Within r2SCAN+SOC, LaPtSi (I4₁md) (-1.5% equibiaxial strain in (001)) is found to have an average DOS within approximately ±0.2 eV of the Fermi level of 0.554 states/eV per atom and a mean biaxial stress (tension positive) of -2.492 GPa.
Cu3AsS4 (P-43m) (at 0.5 GPa) was studied in LDA, where its average DOS within approximately ±0.2 eV of the Fermi level equals 0.321 states/eV per atom.
Within PBEsol, Ta₂Ti₃C₂N₃ (P3m1) (at the lattice parameters of Ta₂Mo₃C₂N₃) is found to have an average DOS within approximately ±0.2 eV of the Fermi level of 0.676 states/eV per atom, a degree of spin polarisation around EF of 3.51 % and a highest spin magnetic moment among all atomic sites of 0.336 μ_B.
Within r2SCAN, WIr (P4/mmm) is found to have an average DOS within approximately ±0.2 eV of the Fermi level of 0.410 states/eV per atom, a mean magnitude of the group velocity on the Fermi surface of 8.064 10⁵ m/s, a GH of 206.8 GPa, an aggregate Young's modulus Y (VRH) of 521.1 GPa, a second-order elastic constant C11 of 739.2 GPa and a second-order elastic constant C12 of 106.8 GPa.
Ti₄ZnPd (Cmmm) was studied in OFR2 (remark: doubtful: the average over energy may be far from the value at the Fermi level itself, and can even change the other way), where its average DOS within approximately ±0.2 eV of the Fermi level equals 0.588 states/eV per atom.
ZrSnTe (P4/nmm) was studied in HSE06 (remark: doubtful), where its average DOS within approximately ±0.2 eV of the Fermi level equals 0.145 states/eV per atom.
Within PBEsol+U, AgCu₂AsSe₄ (I4̄2m) is found to have an average DOS within approximately ±0.2 eV of the Fermi level of 0.060 states/eV per atom.
Mo₃CuAl₂ (P2/m) was studied in HSE06, where its average DOS within approximately ±0.2 eV of the Fermi level equals 0.423 states/eV per atom.
tricopper nitride (P6₃22) (at the lattice parameters of Ni₃N) was studied in r2SCAN, where its average DOS within approximately ±0.2 eV of the Fermi level equals 0.333 states/eV per atom.
Within optB88-vdW, InAuNiSn (P3m1) (-0.75% biaxial strain in the (11-20) plane) is found to have an average DOS within approximately ±0.2 eV of the Fermi level of 0.531 states/eV per atom, a mean magnitude of the group velocity on the Fermi surface of 7.350 10⁵ m/s and a mean biaxial stress (tension positive) of -0.783 GPa.
Within SCAN+rVV10, LaPt₂As₂ (I4/mmm) is found to have an average DOS within approximately ±0.2 eV of the Fermi level of 0.453 states/eV per atom.
Within PBEsol, ZnSi (P21/m) is found to have an average DOS within approximately ±0.2 eV of the Fermi level of 0.210 states/eV per atom, a direction-averaged Drude plasma frequency of 4.860 eV and an orientationally averaged ρλ figure of merit of 19.64 10⁻¹⁶ Ω m².
Within PBEsol, BaAgGaSn₂ (I4̄m2) is found to have an average DOS within approximately ±0.2 eV of the Fermi level of 0.312 states/eV per atom, a direction-averaged Drude plasma frequency of 3.296 eV, an in-plane Drude plasma frequency of 3.527 eV, an intraband plasma frequency ωp (E ∥ c) of 2.776 eV, an orientationally averaged ρλ figure of merit of 30.89 10⁻¹⁶ Ω m² and a (ρλ)_ab of 27.09 10⁻¹⁶ Ω m².
CaHfIr₂Al (I4̄m2) was studied in WC, where its average DOS within approximately ±0.2 eV of the Fermi level equals 0.494 states/eV per atom.
Within r2SCAN+SOC, Pt2InGa (P4/mmm) is found to have an average DOS within approximately ±0.2 eV of the Fermi level of 0.391 states/eV per atom.
Within vdW-DF3-opt1, A15 Nb₃Ir (+0.5% equibiaxial strain in (001)) is found to have an average DOS within approximately ±0.2 eV of the Fermi level of 0.706 states/eV per atom, an E_strain of 1.060 meV per atom and a mean biaxial stress (tension positive) of 2.445 GPa.